Calculated properties

compound  space group  method  calculated lowest direct bandgap [eV]  calculated band-gap energy (incl. SOC) [eV]
CsNa2LiCl4  Cmcm, #63  DFT-HSE06  6.53  6.50